HfZr2Ru2Pd2 [I4/mmm] by r2SCAN → bulk modulus 183 GPa
Nb6O13 [C2/m] by r2SCAN → magnetisation 0.00 T, size of the spin polarisation at Fermi level 0.00 %